Simulation summary

r2SCAN meta-GGA run on Rb3CuO2 (P21/c), (10-2) surface finished: E_surf = 0.26 J/m2